According to CCSD(T)//ωB97X-D3(BJ), the gas-phase dissociative electron attachment e⁻ + ZnMeI → ZnI⁻ + CH3 (remark: not checked against measurements) has a thermodynamic threshold (T = 0 K) of 0.83 eV.